{"formula": "NaSrBO3 (sodium strontium orthoborate)", "sg": "P2_1/c", "case": "cadmium replacing sodium (CdNa), 1 in every 8 substituted", "xc": "DFT (PBEsol)", "net spin moment of the cell [μB]": 1, "largest spin moment on one atom [μB]": 0.188}
{"formula": "MgHgZnS3", "sg": "P3m1", "case": "neutral Zn vacancy (site 2 of 2), 48-atom cell", "xc": "DFT (PBEsol)", "remark": "doubtful: the moment doesn't fit the electron count, so bands are partly filled on this k-mesh", "net spin moment of the cell [μB]": 1.373, "largest spin moment on one atom [μB]": 0.198}
{"formula": "hexagonal perovskite barium nickelate", "case": "rhodium replacing nickel (RhNi), 1 in every 6 substituted", "xc": "PBEsol+U", "net spin moment of the cell [μB]": 1, "largest spin moment on one atom [μB]": 0.615}
{"formula": "trirutile-type magnesium tantalate", "case": "manganese replacing magnesium (MnMg), 1 in every 4 substituted", "xc": "r²SCAN+rVV10", "net spin moment of the cell [μB]": 5}
{"formula": "SrWO4 (strontium tungstate)", "sg": "C2/c", "case": "cadmium replacing tungsten (CdW), 1 in every 4 substituted", "xc": "r²SCAN+rVV10", "net spin moment of the cell [μB]": 4, "largest spin moment on one atom [μB]": 0.839}
{"formula": "NaKCsP", "sg": "P-3m1", "case": "neutral potassium vacancy (VK), supercell size: 32 atoms", "xc": "DFT-LDA", "net spin moment of the cell [μB]": 0.937, "largest spin moment on one atom [μB]": 0.080}
{"formula": "BeZn4Te5", "sg": "R3m", "case": "Ga substituting for Zn (site 3 of 4), 1 in 16", "xc": "r²SCAN+D3(BJ)", "remark": "doubtful: the moment doesn't fit the electron count, so bands are partly filled on this k-mesh", "net spin moment of the cell [μB]": 0.556, "largest spin moment on one atom [μB]": 0.137}
{"formula": "Al2InYN4", "sg": "I-4", "case": "neutral indium vacancy (VIn), supercell size: 40 atoms", "xc": "DFT-LDA", "net spin moment of the cell [μB]": 2.999, "largest spin moment on one atom [μB]": 0.354}